CaPtGe2 (Immm), (105) surface by r2SCAN meta-GGA -> surface formation energy 0.89 J m-2
tetragonal barium molybdate, neutral O vacancy, O-rich by HSE06 hybrid DFT -> formation enthalpy 4.91 eV
barium trimolybdate (P2$_1$/c, no. 14), Nb incorporated on the Mo sublattice by the study of a defect in HSE06 (with r²SCAN's lattice and size correction) -> donor level below the CBM (HSE06) 2.24 eV, defect acceptor ionization energy E$_A$ − E$_V$ calculated with HSE06 1.65 eV, HSE06-calculated depth ΔE of the deepest defect level from the closer of E$_c$ and E$_v$ 1.65 eV
BaSrInSbO6 (F-43m) by r²SCAN+rVV10 -> density 6.73 g/cm^3, energy relative to the most stable decomposition products 25 meV/atom, atomization energy per atom 5.14 eV/atom
(010)-oriented HfAs surface (Cmcm, no. 63) by r2SCAN meta-GGA -> electron work function 4.45 eV
ordered Mg$_{0.5}$Hg$_{0.5}$SiP$_2$ (I-4, no. 82) by r²SCAN+rVV10 -> calculated E$_g$^dir 1.80 eV
(100)-oriented Ga$_8$CoY$_2$ surface (P4/mmm, no. 123), no spin by r2SCAN meta-GGA -> surface formation energy 1.06 J m-2
magnesium cyanamide (R-3m, no. 166) by QSGW with the vertex -> vertex-corrected QSGW band gap 7.19 eV, E$_g$^dir (QSGW + vertex) 7.57 eV